Simulation summary

r2SCAN gives Ca2MgIr2 (space group Immm) a volume magnetization μ_0M of 0.059 T and an electron spin polarisation at ε_F of -24 %.

r2SCAN+U predicts that Cs2KUCl6 (space group Fm-3m) has a volume magnetization μ_0M of 0.094 T.

r2SCAN+rVV10 gives C2H8CuMoN2O4 (space group P21/c) a volume magnetization μ_0M of 0.071 T.

r2SCAN gives FeNiRh2 (space group P4/mmm) a volume magnetization μ_0M of 1.23 T and an electron spin polarisation at ε_F of -23 %.